Calculated properties

- C14 HfAl₂ [P6₃/mmc, No. 194], (101̄0) face, 4.5 Å thick: DFT (r2SCAN) electron work function 3.89 eV
- Li₄PCl [R3̄m, No. 166], (112̄0) face, 4.2 Å thick: PBE0@PBE ionization potential (IP) 4.75 eV
- HfS3, sheet: hybrid DFT (HSE06) ionization potential (IP) 6.50 eV
- CaHgGeSb₂ [P6̄m2, No. 187], Sc_Ca, 1 out of 6: DFT (r2SCAN) a-axis length 4.494 Å, c-axis length 17.23 Å, mean dopant-site bond length (CN = 12) 3.487 Å, per-atom volume change ΔV/V0 -1.950 %
- Ti₄Al₂CN [P3̄m1, No. 164]: DFT-PBEsol near-Fermi-level density of states (DOS, window half-width ≈ 0.4 eV) 0.426 states/eV per atom
- HfZr2CN2 [P-3m1]: vdW-DF-C09 near-Fermi-level density of states (DOS, window half-width ≈ 0.4 eV) 0.288 states/eV per atom
- BiSb (bismuth antimonide) [R3m, No. 160], (112̄0) face, 6.7 Å thick: WC ionization potential (IP) 4.53 eV
- Mg₃Hf₃Tl₂ [Amm2, No. 38], V_Mg× (site 2 of 2), 32-site supercell: DFT (LDA) average outward displacement of the defect's nearest neighbors -0.068 Å, max. displacement of host atoms 0.217 Å
- MnCoS₂ [P3̄m1, No. 164]: DFT-PBEsol a-axis length 3.269 Å, c-axis length 5.345 Å, theoretical density 5.974 g/cc, nearest-neighbor distance averaged over all atoms 2.294 Å, S–neighbour distance averaged over the 6 closest atoms 2.313 Å
- HfZrTi₂O₈ [Pm, No. 6], Hf_Ti× (site 1 of 2), 24-atom simulation cell, with respect to the elemental phases: DFT-PBE defect formation enthalpy ΔHf -0.90 eV
- Ga8As7Sb [Cm], Pb substituting for Ga (site 4 of 8), 1 in 24: PET-OMat-S (machine-learned potential) ΔE_sub 1.39 eV
- HfTaSe₄ [P3̄m1, No. 164], Hf_Ta×, 24-atom simulation cell, with respect to the elemental phases: PET-OMat-S (machine-learned potential) (remark: doubtful: it includes the strain energy of another functional's geometry) defect formation enthalpy ΔHf -1.68 eV
- Ga₂PAs [Pm, No. 6], Ge_As (site 1 of 3), 1 out of 6: DFT-PBEsol (remark: doubtful) ΔE_sub 1.18 eV
- PdNi₂ [C2/c, No. 15], (001) face, 8.4 Å thick: DFT-PBEsol surface energy σ 1.93 J/m²
- half-Heusler YAuSn, (110) face, 4.7 Å thick: DFT (r2SCAN) electron affinity 3.46 eV
- LaYGa2O6 [R32]: DFT-PBE highest zone-center phonon frequency of the computed cell 664.9 cm^-1
- CrZrO₃ [Pnma, No. 62], N_O (2-fold site), 4.17% N substitution: DFT (r2SCAN) (remark: not the ground state) net spin magnetic moment per cell 31 Bohr magnetons, maximum spin magnetic moment on a single atom 3.656 Bohr magnetons
- Sn2PtS2Se4 [Cm], sheet, 2 layers: PBE0@PBE theoretical direct band gap 2.137 eV
- HfZr2N3 [P-3m1], (10-10) surface, 5.6 Å film: DFT-PBE electron work function 3.78 eV
- Al2CTe [R3m], neutral Al vacancy (4-fold site), 28-atom cell, from the pure elements: DFT (LDA) (remark: doubtful: it includes the strain energy of another functional's geometry) defect formation enthalpy ΔHf 2.26 eV
- AlGa₅As₄Sb₂ [P1, No. 1]: PET-OMat-S (machine-learned potential) formation energy -0.27 eV per atom
- Ta₃NbN₄ [Cmm2, No. 35]: DFT (r2SCAN) theoretical HOMO-LUMO energy gap ΔEHL 0.000 eV
- Li4Cl3Br [C2/m], (010) surface, 7.3 Å film: DFT-PBE electron affinity 1.86 eV
- LuNbO4 [P21], (001) surface, 10.7 Å film: DFT-PBE theoretical band-gap energy 2.50 eV